Compound, System, Functional, Remark, Nuclear quadrupole coupling constant C_Q of ¹⁷O [MHz]
amorphous InGaZnO4 (cooled at 270 K/ps), "O atom (bonded to 2 In and 1 Zn; 3.94 Å from the defect) at interstitial H (charge -1; as H on metal; nearest metals In at 1.8 Å, Zn at 2.1 Å, In at 2.8 Å, Ga at 3.1 Å and Zn at 3.3 Å)", LAK on r2SCAN geometries, such values missed their lab check; a learned potential made the glass; usually not the lowest form at this charge; includes a lasting rearrangement of the glass, 4.83